LDA predicts that the (001) surface of YNiO3 (space group Pnma) (7.7 Å film) has a calculated band gap of 0.00 eV.